When a Zn atom (with a share of the trapped electrons; neighbours O at 1.89, 2.05 and 2.07 Å; nearest metal In at 2.46 Å; 3.06 Å from the defect) at an O vacancy holding one H (charge -1; as H on metal; the missing O was bonded to 3 Zn; nearest metals Zn at 1.7 Å, Zn at 1.7 Å, Zn at 2.8 Å, Zn at 3.1 Å and In at 3.1 Å) in amorphous In-Zn oxide (In:Zn = 1:2) is calculated with DFT-r2SCAN (remark: not checked against measurements; a learned potential made the glass; it may ionize in a larger cell; metals trap two of the electrons, and in HSE06 such forms are almost never as stable as charge +1; includes a lasting rearrangement of the glass; without the cell's charged background, about 0.2 eV higher per unit of positive charge; with the core hole its sign may differ), the initial-state contribution to the Zn 1s binding energy shift from the average over Zn atoms in the defect-free film is 0.34 eV and the Zn 1s binding energy shift in the initial-state approximation, relative to the same atom without the defect is 0.53 eV.